First-principles data

With r2SCAN+rVV10, we obtain for the (110) facet of CrN3TiZr (space group I4mm, no. 107) (4.3 Å film) a magnetic moment of 0.48 μB per atom.
Calculations on the (110) facet of Cs2F6FeRb (space group Fm-3m, no. 225) (13.0 Å film) with DFT-PBEsol yield a magnetic moment of 0.50 μB per atom.
With PBEsol+SOC, we obtain for the (11-20) facet of Co3Ru (space group P-6m2, no. 187) (3.8 Å film) a magnetic moment of 1.32 μB per atom.
With HISS, we obtain for HHoO (space group F-43m, no. 216) a magnetic moment of 1.33 μB per atom.
Calculations on MnPtSe4 (space group P2/m, no. 10) with r2SCAN+rVV10 yield a magnetic moment of 0.51 μB per atom.
Calculations on CrCo2Ge (space group Fm-3m) with DFT-HSE06 yield a magnetic moment of 1.01 μB per atom.
Calculations on the (001) facet of orthorhombic NiO3Y (7.7 Å film) with DFT (LDA) yield a magnetic moment of 0.18 μB per atom.
Calculations on the (110) facet of Al4MnPd3 (space group P4/mmm, no. 123) (4.2 Å film) with DFT-r2SCAN yield a magnetic moment of 0.48 μB per atom.
Calculations on the (10-10) facet of CrI6LiRb2 (space group P-3m1, no. 164) (20.5 Å film) with HISS yield a magnetic moment of 0.30 μB per atom.
With DFT-PBEsol, we obtain for the (100) facet of orthorhombic FeLuO3 (space group Pnma, no. 62) (5.5 Å film) a magnetic moment of 0.62 μB per atom.
Calculations on Mn2O8WZr (space group Cmmm, no. 65) with DFT-HSE06 (remark: not the ground state) yield a magnetic moment of 0.67 μB per atom.
Calculations on Co5Fe2MnPd (space group Cm, no. 8) with DFT-PBEsol (remark: doubtful) yield a magnetic moment of 0.95 μB per atom.
Calculations on the (110) facet of CoFeZn (space group I4mm, no. 107) (10.1 Å film) with HISS (remark: doubtful: the cells may be in different spin or electronic states, so their differences needn't come from the stated change) yield a magnetic moment of 1.58 μB per atom.
With DFT-r2SCAN, we obtain for the (001) surface of Fe3Co2Ni7 (space group C2) (18.1 Å film) a magnetic moment of 1.45 μB per atom.
Calculations on Fe2MnNi3 (space group Amm2, no. 38) with DFT-HSE06 yield a magnetic moment of 1.96 μB per atom.
With DFT-PBEsol, we obtain for the (110) facet of Co2GeNi2Si3 (space group Fmm2, no. 42) (4.4 Å film) a magnetic moment of 0.00 μB per atom.